DFT results

1. Ag2ZnF5 (Cmcm): r²SCAN+D3(BJ) volume 15 Å³/atom
2. AgHg2GaSe2S2 (Fmm2): DFT-r2SCAN volume 25 Å³/atom